Computed values

- RbTlSb₂Te₄ [R3̄m]: r2SCAN+rVV10 volumetric mass density 6.18 g cm⁻³, energy above the lowest-energy combination of other phases 1 meV/atom, cohesive energy 2.77 eV atom⁻¹